Computed values

With r2SCAN+D3(BJ), we obtain for a neutral S vacancy defect (next to 2 Hf and 1 Ti) in TiHfS₂Se₂ in Pm (24-atom cell, from the pure elements) a defect formation energy of 3.55 eV.
With DFT-PBE, we obtain for a neutral Zn vacancy defect (site 1 of 2) in Zn₂HgCd₃Se₆ in P3m1 (36-atom cell, from the pure elements) a defect formation energy of 3.00 eV.